Calculated properties

Within HSE, the (001) surface of MoSi2 (space group Pnma) (4.2 Å film) (remark: doubtful: it includes the strain energy of another functional's geometry) is found to have a surface energy of 2.83 J m-2.
Within PET-OMat-S (machine-learned potential), the (11-20) facet of rhombohedral Sc2 Y3 (space group R-3m, #166) (6.8 Å film) is found to have a surface energy of 1.00 J m-2.
The (100) facet of orthorhombic Ag4 Cu1 (space group Cmcm, #63) (5.9 Å film) was studied in HSE (remark: doubtful: it includes the strain energy of another functional's geometry), where its surface energy equals 0.91 J m-2.
Within rev-vdW-DF2, the (100) facet of orthorhombic Hf1 N1 Zr2 (space group Cmc21, #36) (8.0 Å film) (remark: doubtful: it includes the strain energy of another functional's geometry) is found to have a surface energy of 2.30 J m-2.
The (11-20) surface of CsICl6 (space group R-3m) (10.0 Å film) was studied in r²SCAN, where its surface energy equals 0.04 J m-2.
Within r2SCAN+SOC, the (10-10) facet of hexagonal Au2 In1 La3 Mg3 (space group P-62m, #189) (13.1 Å film) (remark: doubtful: it includes the strain energy of another functional's geometry) is found to have a surface energy of 1.04 J m-2.
The (001) surface of V2MnPd8 (space group C2/m) (11.7 Å film) was studied in HSE (remark: doubtful: it includes the strain energy of another functional's geometry), where its surface energy equals 1.66 J m-2.
The (101) surface of Ni2AuSn (space group I4/mmm) (8.8 Å film) was studied in GGA-PBEsol, where its surface energy equals 1.19 J m-2.
The (10-11) surface of Pt2Sn3 (space group R-3c) (11.1 Å film) was studied in MACE-MPA-0 (machine-learned potential), where its surface energy equals 0.80 J m-2.
Within r²SCAN, the (100) facet of tetragonal Ge2 Ir1 La1 Si1 (space group I4mm, #107) (8.8 Å film) is found to have a surface energy of 1.14 J m-2.
The (11-20) surface of ScZnIn (space group P63mc) (6.7 Å film) was studied in r²SCAN, where its surface energy equals 1.37 J m-2.
Within HSE, the (100) facet of tetragonal In1 Lu2 Ni2 (space group P4/mbm, #127) (7.2 Å film) (remark: doubtful: it includes the strain energy of another functional's geometry) is found to have a surface energy of 1.43 J m-2.
Within HSE12, the (100) facet of monoclinic Ba1 Cs2 I4 (space group C2/m, #12) (13.4 Å film) (remark: doubtful: it includes the strain energy of another functional's geometry) is found to have a surface energy of 0.07 J m-2.
The (11-20) facet of hexagonal Lu1 P1 Pt1 (space group P-6m2, #187) (6.1 Å film) was studied in PET-MAD-S 1.6 (machine-learned potential), where its surface energy equals 1.61 J m-2.
Within GGA-PBEsol, the (100) facet of monoclinic As3 Ba1 (space group P21/c, #14) (12.9 Å film) is found to have a surface energy of 0.38 J m-2.
The (100) surface of MgPbSe2 (space group C2/m) (16.2 Å film) was studied in WC (remark: doubtful: it includes the strain energy of another functional's geometry), where its surface energy equals 0.75 J m-2.